Simulation summary

crystal	system	theory	remark	reaction energy (each species adsorbed separately) [eV]
Langmuir–Hinshelwood step CH$_{3}$OH* + O* → CH$_{3}$O* + OH* on the (0001) surface of Ru precovered with 11.8 O per nm²	1.02 nm² cell	optB88-vdW//rev-vdW-DF2	not checked against measurements	0.01